Calculated properties

O vacancy decorated with 2 H atoms near the (001) interface of monoclinic HfO2 on amorphous SiO2, a-SiO2 side of interface 1, d = 2.0 Å; HISS (remark: one site in one model; shallow levels aren't counted; the passivant doesn't stay bonded at the defect); lowest-formation-energy charge state at the VBM of monoclinic HfO2: 4 e; stable charge state for a Fermi level at the conduction band bottom of monoclinic HfO2: 0.00 e